Q: What does PBEsol + spin-orbit coupling + Landauer transport give for Cl at the Σ5 symmetric tilt GB in bcc W with boundary plane (310) and tilt axis [001] (W-site substitution, solute areal density 1.26 nm⁻²) (remark: the same calculation in r2SCAN missed its lab check on pure metals' clean boundaries; may not be converged)?
A: The solute-induced increase in specific grain boundary resistance is 0.27 fΩ m², the area-specific resistance is 1.51 fΩ m², the mean electron reflectivity is 54.8 % and the areal Landauer conductance is 0.3641 ×10¹⁵ S/m².

Q: What does r2SCAN + Landauer transport give for F at the Σ3 (112)[1-10] symmetric tilt grain boundary in fcc Ir (substituting for Ir, 1.38 solute atoms per nm²) (remark: this method missed its lab check on pure metals' clean boundaries; may not be converged)?
A: The solute-induced increase in specific grain boundary resistance is 0.066 fΩ m², the area-specific resistance is 0.640 fΩ m², the mean electron reflectivity is 56.1 % and the areal Landauer conductance is 0.8755 ×10¹⁵ S/m².